{"formula": "SrTeO4 (001)", "sg": "Pbcn, orthorhombic", "case": "7.6 Å slab", "xc": "HSE", "mean nearest-neighbour (NN) spacing [Å]": 1.962, "distance between the top and bottom atomic planes of the slab [Å]": 6.891, "shortest interatomic distance d_min [Å]": 1.808}